MnSiY [No. 129] by DFT (r2SCAN) → net magnetization 0.0 μB/atom
CeIO9V2 [No. 57] by DFT (r2SCAN) → net magnetization 0.0 μB/atom
Ga3Sc4 [No. 148] by DFT (r2SCAN) → net magnetization 0.0 μB/atom
FeO6SbZn2 [No. 146] by r²SCAN+U → net magnetization 0.0 μB/atom
F6FeGe2 [No. 15] by r²SCAN+U+rVV10 → net magnetization 0.0 μB/atom
NaPuAs2O7 [P1] by DFT (r2SCAN) → net magnetization 0.0 μB/atom
BaLaCuRuO6 [I-4] by r²SCAN+U → net magnetization 0.0 μB/atom
WPt12Ga3 [P4/mmm] by DFT (r2SCAN) → net magnetization 0.0 μB/atom
La2ScAl [P4mm] by DFT (r2SCAN) → net magnetization 0.0 μB/atom
Au3Ni3Te8 [No. 166] by r²SCAN+rVV10 → net magnetization 0.0 μB/atom
CrS4SnTl [No. 6] by r²SCAN+rVV10 → net magnetization 0.0 μB/atom
InVSbO6 [C2/c] by r²SCAN+U → net magnetization 0.1 μB/atom
CaLaFeVO6 [Pc] by r²SCAN+U → net magnetization 0.0 μB/atom
BiTi6Zn [No. 200] by DFT (r2SCAN) → net magnetization 0.0 μB/atom
U2Pu3NbN6 [C2/m] by DFT (r2SCAN) → net magnetization 1.1 μB/atom
CaCo2La6 [No. 71] by DFT (r2SCAN) → net magnetization 0.0 μB/atom
Ba8Pt2RhZn [No. 10] by DFT (r2SCAN) → net magnetization 0.0 μB/atom
La5Pt2O12 [C2/m] by DFT (r2SCAN) → net magnetization 0.1 μB/atom
PaS6Tl2U2 [No. 12] by r²SCAN+rVV10 → net magnetization 0.0 μB/atom
HfMn4Sc [No. 216] by DFT (r2SCAN) → net magnetization 0.0 μB/atom
Ba2Eu3Si7 [No. 189] by DFT (r2SCAN) → net magnetization 0.0 μB/atom
La3N [No. 193] by r²SCAN+rVV10 → net magnetization 0.5 μB/atom
Pd7Pt [No. 225] by DFT (r2SCAN) → net magnetization 0.4 μB/atom
ClGdH2S2 [No. 11] by r²SCAN+rVV10 → net magnetization 1.2 μB/atom
Gd3Ge13Os4 [No. 223] by DFT (r2SCAN) → net magnetization 0.0 μB/atom
indium manganite [No. 194] by r²SCAN+U → net magnetization 0.0 μB/atom
Al3Mg2MnS8 [No. 166] by DFT (r2SCAN) → net magnetization 0.3 μB/atom
PuSnTe4Tl2 [No. 10] by r²SCAN+rVV10 → net magnetization 0.0 μB/atom
Co2O6Pa [No. 162] by r²SCAN+U → net magnetization 0.0 μB/atom
CoRuSe2 [No. 115] by r²SCAN+rVV10 → net magnetization 0.0 μB/atom
CsCl-type thorium monoarsenide by DFT (r2SCAN) → net magnetization 0.3 μB/atom
Ba5Os2O9Br2 [P63/mmc] by DFT (r2SCAN) → net magnetization 0.0 μB/atom